Simulation summary

Calculations on Pb4Sn2S2Te3Se in Cm with DFT-HSE06 yield an energy relative to the composition-weighted average of Pb2SnSTe2 and Pb2SnSSe2 in their P3m1 forms of 6.567 meV per atom. With SCAN+rVV10, we obtain for a Sb atom occupying a P lattice site (Sb_P) in nickel indium phosphide (Ni5InP) in P4/mmm (site fraction 1/4) (remark: doubtful: it includes the strain energy of another functional's geometry) a substitution energy of 2.37 eV. Calculations on a Sb atom occupying a Si lattice site (Sb_Si) in lithium platinum silicide (Li4Pt3Si) in R32 (site fraction 1/4) with DFT-PBEsol yield an average DOS within approximately ±0.4 eV of the Fermi level of 0.269 states/eV per atom. With PET-OMat-S (machine-learned potential), we obtain for an Au atom occupying a Rh lattice site (Au_Rh) in Y2IrRh intermetallic in P4/mmm (site fraction 1/8) a substitution energy of 0.02 eV.